Calculated properties

| compound | symmetry | case | functional | D(E) averaged from about 0.4 eV below to about 0.4 eV above E_F [states/eV per atom] | spin polarization around the Fermi energy [%] | largest on-site spin moment [Bohr magnetons] |
|---|---|---|---|---|---|---|
| orthorhombic Cd₄Mn₃Sc₂ | Fmmm | - | HSE06 | 0.477 | -23.09 | 4.324 |
| tetragonal NiPt₂Fe | P4/mmm | Cd dopant on a Ni site (Cd_{Ni}), sublattice concentration 1/8 | PBEsol | 0.942 | -54.91 | 3.184 |